Computed values

Si(100)-(2×1):H with H–Si–Si–H dimers, Cl atom (bonded to Si of the surface) of the adsorbed product of the step Si-H* + MoCl5 → Si-Cl* + MoHCl4, θ = 0.85 nm⁻²; PBEsol ΔSCF on r2SCAN+rVV10 geometries (remark: the product may have lower forms); binding energy Eb of the chlorine 2p3/2 level with respect to the vacuum level of the surface without adsorbates (calibrated to one measured line) 203.77 eV